Simulation summary

| Crystal | Space group | Case | Theory | Remark | Initial-state Al 2p core-level shift (CLS) in binding energy vs. pristine bulk, mean over 2 atoms 2.9 Å from the defect centre [eV] | Initial-state Al 2p core-level shift (CLS) in binding energy vs. pristine bulk, mean over 3 atoms 3.1 Å from the defect centre [eV] |
|---|---|---|---|---|---|---|
| alpha-aluminum(III) oxide | #167 | (Hf_{Al}–Ga_{Al}) defect complex, charge -1 | r²SCAN | such values missed their lab check, which had only other elements | -0.44 | -0.64 |